Q: What does PET-OMAD-S (machine-learned potential) give for MgMoPd₆ in P4/mmm (remark: without LO-TO splitting)?
A: The highest phonon wavenumber at q = 0 (without LO–TO splitting) is 256 cm-1.